When a free-standing (111) film of 2 cation layers cut from rhombohedral (R3) HfO2 (indexed on a 5.1 × 5.1 × 5.1 Å cell, bare, faces named by its polarization as cut) is calculated with PBEsol on r²SCAN+rVV10 geometries (remark: not checked against measurements; the film left that phase as it relaxed, and what it became depends on the search), the surface excess energy per unit area relative to the parent crystal, averaged over both sides is 1.031 J m⁻², the total energy relative to the bulk m-phase (P21/c) is 901.3 meV per cation and the vacuum level offset ΔE_vac (positive polar face minus negative polar face) is 0.00 eV.

When the reaction RuO4 → RuO3* + O* at a full inhibitor layer of 1,2,4-triazole (bound by triazole → C2H2N3* + ½ H2; 5.4 per nm²) on clean Cu(111) surface (surface cell area 1.48 nm², p = 10 Pa) is calculated with transition-state theory on r²SCAN+rVV10 (remark: not checked against measurements; from a constrained structure, not a true saddle; the inhibitors move aside, over an unknown barrier; the rate leaves out the wait in a deeper state, so may be far too fast; the top may be a constrained point on the way into the layer; with estimated vibrations), the log10 of the net rate per site in s⁻¹ at 150 °C, for this reaction in the absence of competing ones is 2.3, the log10 of the net rate per site in s⁻¹ at 250 °C, for this reaction in the absence of competing ones is 2.0 and the log10 of the net rate per site in s⁻¹ at 350 °C, for this reaction in the absence of competing ones is 1.4.

We ran one-shot HSE06 on r²SCAN+rVV10 orbitals and geometries on a Pca2_1 ZrO2 (100) slab in vacuum (7 cation layers) (polar axis [001], no adsorbates) (remark: not checked against measurements) and found that its E_surf (mean of both faces) is 1.38 J m⁻², its total energy relative to the bulk m-phase (P21/c) is 378.1 meV per cation and its polymorph energy of the bulk from which the slab was cut, measured from the monoclinic (P21/c) bulk is 62.4 meV per cation.

We ran r2SCAN on an O atom (bonded to 1 In and 2 Ga; 3.82 Å from the defect) at an O vacancy holding two H (charge 0; as two H on metals; the missing O was bonded to 1 Ga and 2 Zn; nearest metals Zn at 1.7 Å, Ga at 2.2 Å, Zn at 2.6 Å, Zn at 3.3 Å and Ga at 3.7 Å) in low-density amorphous InGaZnO4 (5.53 g/cm³) (remark: not checked against measurements; a learned potential made the glass; includes a lasting rearrangement of the glass; with the core hole its sign may differ) and found that its initial-state ΔBE(O 1s) vs. the O mean in the defect-free film is -0.04 eV and its initial-state ΔBE(O 1s) vs. the same atom without the defect is -0.15 eV.

When an O atom (neighbours Ga at 1.89 Å (which has 4 O), In at 2.11 Å (6 O), Zn at 2.14 Å (4 O), In at 2.25 Å (6 O); 3.95 Å from the defect) at an O vacancy (charge +2; the missing O was bonded to 2 In, 1 Ga and 1 Zn; nearest metals Zn at 2.2 Å, Ga at 2.4 Å, In at 2.4 Å, In at 2.6 Å and Zn at 3.5 Å) in non-crystalline In–Ga–Zn oxide with [In]:[Ga]:[Zn] = 2:1:1 is calculated with LAK ΔSCF on r²SCAN geometries (remark: not checked against measurements; a learned potential made the glass; without the cell's charged background, about 0.2 eV higher per unit of positive charge), the oxygen 1s core-level binding energy minus its mean value in the film without defects is 0.40 eV.

When copper cluster (n = 5) on a monolayer MoS2 support (most stable flat-lying geometry) is calculated with r²SCAN+rVV10, the minimum Cu-Cu interatomic distance in the cluster is 2.34 angstrom, the minimum distance to surface S atoms is 2.20 angstrom, the Bader charge transfer from the cluster to the support (positive when the cluster loses electrons) is 0.71 e, the net Hirshfeld spin moment of the cluster is 0.5 μB and the binding energy of the cluster to the surface, relative to the free cluster in the same frozen geometry (positive if bound) is 3.37 eV.

When a single Ru adatom on the Ta(110) surface whose outermost layer is one-quarter Au is calculated with RPBE (remark: the same calculation in r2SCAN+rVV10 missed its lab check on metal adatoms; the added element's arrangement is assumed), the energy change on adsorbing an isolated atom on the surface (negative if bound) is -5.819 eV.

When AlI2* + CoCl2* → AlClI2* + CoCl* on CoAl(110) (Al/Co termination) is calculated with rev-vdW-DF2 (remark: this method puts whole depositions too far uphill; a bond is so stretched that an adsorbate may be little more than its pieces; an adsorbate has partly split; the program warned about an electronic state), the energy of reaction with all species adsorbed separately is -0.73 eV.

We ran r2SCAN on Mn-doped Σ9 (221)[1-10] symmetric tilt grain boundary of fcc Ir (one impurity atom per 0.89 nm²) (remark: not checked against measurements) and found that its surface segregation energy from a substitutional site in bulk Ir, solute at its most stable site on either fracture surface (negative if bound) is -0.58 eV.

We ran rev-vdW-DF2 on the band of the skeletal bend at N bonded to two C and Hf (mixed with the skeletal bend at Hf bonded to three N and O; rock of CH3 bonded to C; 2 modes per cell) at the reacting site after the step O-H* + Hf(NEtMe)4 → O-Hf(NEtMe)3* + HNEtMe on Ge(100)-2×1 saturated with one OH and one H per dimer (OH groups aligned on one side of the row) (slab model with a cell area of 1.3 nm²) (remark: the product may have lower forms) and found that its intensity-weighted mean harmonic frequency is 432 cm-1.

When an In atom (bonded to 5 O; 3.33 Å from the defect) at an O vacancy (charge +2; the missing O was bonded to 2 In and 2 Zn; nearest metals In at 2.4 Å, Zn at 2.5 Å, Zn at 2.5 Å, In at 2.7 Å and Zn at 3.0 Å) in amorphous In-Ga-Zn oxide (In:Ga:Zn = 5:1:3) is calculated with HSE06 on r²SCAN geometries (remark: such values missed their lab check, which had only other elements; a learned potential made the glass), the ¹¹⁵In quadrupole coupling C_Q (eQV_zz/h) is 260 MHz.

When CaZn5 [P6/mmm] is calculated with RPBE (remark: not checked against measurements), the electron-phonon coupling strength λ is 0.530, the λ_tr along the a axis is 0.519, the transport electron-phonon coupling constant λ_tr along c is 0.457 and the ω_log is 10.7 meV.

We ran transition-state theory on rev-vdW-DF2//r²SCAN+rVV10 on the reaction O-[C5H13O2Si]* + Ru(EtCp)2 → O-Ru(EtCp)* + [C5H13O2Si]EtCp (Ru(EtCp)2 = bis(ethylcyclopentadienyl)ruthenium) at a full inhibitor layer of trimethoxy(propyl)silane (bound by Si(nPr)(OMe)3 + H* → SiC5H13O2* + CH4O; 2.8 per nm²) on a-SiO2 with a surface OH coverage of 4.1 per nm² (surface cell area 1.45 nm², p = 10 Pa) (remark: not checked against measurements; from a constrained structure, not a true saddle; one patch of a glass that a learned potential made; the slab has a lower form; with estimated vibrations) and found that its E_a(from adsorbed state, 250 °C) in the Arrhenius rate law is 5.72 eV, its log10 k_fwd (k_fwd in s⁻¹, adsorbed reactant) at 250 °C is -44.0 and its log10 of the reaction probability at 250 °C is -57.7.

We ran B2GP-PLYP-D3(BJ)//ωB97X-D3(BJ) on the gas-phase dissociative ionization e⁻ + ZrMe(OMe) → Zr(OMe) + CH3⁺ + 2 e⁻ (remark: not checked against measurements; a ground state's spin is unsure; spin-contaminated) and found that its thermodynamic energy threshold E_thr at 0 K is 12.54 eV.

We ran scalar-relativistic MP2 on an isolated pair of neutral Sb and Bi atoms (lowest electronic state found, head-on collision, by centre-of-mass energy) (remark: not checked against measurements; lacks spin-orbit coupling, which matters here) and found that its r_min at 1 eV is 2.072 angstrom, its r_min at 3 eV is 1.990 angstrom, its r_min at 10 eV is 1.817 angstrom, its r_min at 30 eV is 1.589 angstrom and its r_min at 100 eV is 1.303 angstrom.

We ran HSE06 (relaxed in HSE06) on O_i in a-In-Ga-Zn-O (In:Ga:Zn = 1:2:1) (at a site where it rests at charge 0 as a peroxide ion, with O bonded to In at 2.11 Å, Zn at 2.11 Å, and O bonded to Ga at 1.85 Å, In at 2.32 Å) (remark: a learned potential made the glass; not checked against measurements, and a related check on crystals missed; one site in one model) and found that its trap depth E_c − E_t (-/0) is 1.05 eV, its trap depth E_c − E_t (2-/-) is 1.69 eV, its trap level E_t − E_v (2-/0) is 1.55 eV, its trap level E_t − E_v (-/0) is 1.87 eV and its trap level E_t − E_v (2-/-) is 1.23 eV.

We ran PBEsol on orthorhombic Pca2_1 HfO2 with La and Ti on 12.5% and 6.25% of the cation sites and compensating V_O on 3.12% of the O sites (zero stress, single Hf26La4Ti2O62 SQS cell, homogeneous polarization switching with polar and spacer layers interchanged) (remark: the same calculation in r2SCAN+rVV10 missed its lab check; the polar phase is strongly distorted; probably an upper bound; real films switch at far lower fields) and found that its forward-switching intrinsic E_c, from the steepest gradient of the energy–polarization path is 8.0 MV/cm and its intrinsic coercive field from the maximum slope of the switching path, backward is 2.2 MV/cm.

We ran transition-state theory on r²SCAN+rVV10 on the reaction MoCl5 → MoCl4* + Cl* on model ruthenium native oxide, disordered RuO2 on Ru(0001), OH density 3.8 per nm² (surface cell area 1.57 nm², p = 10 Pa) (remark: this method missed its lab check on sticking probabilities; a lower path may exist; includes a change of the surface's moments; includes a rearrangement of the surface; one patch of a glass that a learned potential made; other bonds change too) and found that its E_a(from adsorbed state, 250 °C) in the Arrhenius rate law is 0.43 eV, its log₁₀ of the Arrhenius prefactor for the surface reaction starting from the adsorbed state, in s⁻¹, at 250 °C is 12.3, its log10 k_fwd (k_fwd in s⁻¹, adsorbed reactant) at 250 °C is 8.2 and its log10 of the forward turnover frequency in s⁻¹ at 250 °C, neglecting the reverse reaction is 4.1.

We ran r²SCAN+rVV10 on a shorted capacitor of tetragonal (P4mm) PbTiO3 (001) between VO2-ended SrVO3(001) electrodes (17 cation planes thick, ending in PbO, cubic perovskite SrVO3 strained to fit the film, abrupt single-domain model, planes counted from the interface that the polarization points away from) (remark: not checked against measurements) and found that its out-of-plane polar cation–anion displacement δ_z in cation plane 13 is 0.34 angstrom, its out-of-plane polar cation–anion displacement δ_z in cation plane 14 is 0.25 angstrom, its out-of-plane polar cation–anion displacement δ_z in cation plane 15 is 0.31 angstrom, its out-of-plane polar cation–anion displacement δ_z in cation plane 16 is 0.21 angstrom and its out-of-plane polar cation–anion displacement δ_z in cation plane 17 is 0.24 angstrom.

When the removal of one surface atom as H2O(g) on (101) surface of anatase TiO2, initially clean, following adsorption of 3.4 HCl nm⁻² (in-plane supercell area: 1.16 nm2) is calculated with rev-vdW-DF2//r²SCAN+rVV10 (remark: not checked against measurements; an upper bound), the energy cost of removal at the easiest site found, with any ligands abstracted from the surface is 1.23 eV.

When the Ca + Ba system (two neutral atoms in free space) (most stable electronic state found within the spin-unrestricted approach) is calculated with scalar-relativistic ωB97M-V (remark: unlike r2SCAN's), the number of spin-up minus spin-down electrons with the atoms 0.35 Å apart is 4, the number of spin-up minus spin-down electrons with the atoms 0.4 Å apart is 0.00, the number of spin-up minus spin-down electrons with the atoms 1 Å apart is 2 and the number of spin-up minus spin-down electrons with the atoms 1.4 Å apart is 2.

We ran PW6B95-D3(BJ)//ωB97X-D3(BJ) on the silylation channel of the gas-phase WF6 + SiH2Cl2 reaction leading to W(SiHCl2)F5 + HF (remark: not checked against measurements) and found that its ΔH_r(T = 298 K) is 151.1 kJ mol⁻¹.

When CCHC* dissociation into CHC* and C* on Ru(0001) with 3.9 preadsorbed O atoms per nm² (periodic surface cell of 1.02 square nanometres) is calculated with RPBE//rev-vdW-DF2 (remark: the barrier may be too high, as the path starts above the reactants' lowest state), the energy barrier for the surface reaction from the adsorbed initial state is 1.34 eV, the reverse activation barrier from the separately adsorbed products is 0.83 eV and the change in apparent activation energy relative to the clean surface, both measured from the gas phase is 1.00 eV.

When an O atom (bonded to 3 In; 3.01 Å from the defect) at an O vacancy holding two H (charge 0; as two H on metals; the missing O was bonded to 3 In; nearest metals In at 2.0 Å, In at 2.2 Å, In at 2.5 Å, Zn at 2.6 Å and In at 3.6 Å) in amorphous In-Ga-Zn oxide (In:Ga:Zn = 3:1:1) is calculated with r2SCAN (remark: such values missed their lab check; a learned potential made the glass), the ¹⁷O quadrupolar coupling constant C_Q is 4.80 MHz and the EFG asymmetry parameter η is 0.60.